Within r²SCAN+D3(BJ)-ATM, SrZn2F6 (P-31m) (+2% uniaxial strain along [1-100]) is found to have an average electronic part of the relative permittivity of 2.183 and a mean long-wavelength refractive index of 1.478.
Within r²SCAN, ZnAl2SnP4 (I-42m) is found to have a volume per atom of 22 A^3/atom.
Within r²SCANh, Li2BaCaAs2 (lithium barium calcium arsenide) (P-3m1) is found to have a calculated band gap Eg of 1.4 eV.
Within PET-MAD-S 1.6+D3(BJ) (machine-learned potential), Al4GaInP2As4 (Cm) (+3% biaxial strain in the (100) plane) is found to have a volume per atom of 24 A^3/atom.